Simulation summary

crystal & space group & case & method & surface energy [J/m²] \\
\hline
La4Rh3Au & Pmm2 & (001) surface & DFT-r2SCAN & 0.76 \\
Cu₄SiP₈ & I4₁/a & (121) surface & DFT-r2SCAN & 0.82 \\
Na₆Ni₃MnSb₂O₁₂ & P2 & (010) surface & r²SCAN+U & 1.01 \\
LaRu4B4 & P42/n & (110) surface & DFT-r2SCAN & 2.12 \\
LaTa₂Ir₂ & I4/mmm & (105) surface & DFT-r2SCAN & 1.91 \\
BiPd₂Te₃ & P3̄m1 & (101̄1) surface & DFT-r2SCAN & 0.42 \\
K₂SiAs₂ & Ibam & (010) surface & DFT-r2SCAN & 0.21 \\
YSn₂ & Cmcm & (010) surface & DFT-r2SCAN & 0.95 \\
InZr₃N₂ & P6₃/mmc & (101̄0) surface & DFT-r2SCAN & 1.57 \\
AgMg₂InTe₄ & I4̄2m & (211) surface & r²SCAN+rVV10 & 0.53 \\
PrCo₂As₂ & I4/mmm & (102) surface & DFT-r2SCAN & 1.03 \\
Ti₃Cu₄Al₂ & Cmcm & (001) surface & DFT-r2SCAN & 1.89 \\
CsCl-type TiCo & - & (221) surface & DFT-r2SCAN & 2.63 \\
BaLa₂Ta₂N₆ & I4/mmm & (001) surface & DFT-r2SCAN & 0.90 \\
Ag₄SnSe₅ & P1̄ & (010) surface & r²SCAN+rVV10 & 0.39 \\
BeZnSn₂As₄ & I4̄ & (114) surface & r²SCAN+rVV10 & 0.97 \\
TiAg₃ & Pmmn & (011) surface & DFT-r2SCAN & 1.27 \\
ordered Ba₀.₂₅Ca₁.₇₅MgO₃ & P3m1 & (011̄1) surface & DFT-r2SCAN & 0.57 \\
PtTe2 & P-3m1 & (0001) surface & r²SCAN+rVV10 & 0.27 \\
NbPdSi & Pnma & (101) surface & DFT (LDA) & 2.68 \\
NbW & Cmmm & (111) surface & r²SCAN+rVV10 & 3.17 \\
CaIn₂S₄ (calcium indium sulfide) & Imma & (001) surface & DFT-r2SCAN & 0.37 \\
Ba₂BiInS₅ & Cmc2₁ & (021) surface & r²SCAN+rVV10 & 0.68 \\
Ti₄GaN₂ & P6₃/mmc & (101̄1) surface & DFT-r2SCAN & 1.98 \\